| Crystal | Space group | Case | Theory | Formation energy [eV] |
|---|---|---|---|---|
| Y6AsSe5 | C2/m, No. 12 | neutral vacancy on the Se sublattice (V_Se) (site 2 of 3), 36-atom cell, μi = μi(pure element) | DFT-PBEsol | 4.00 |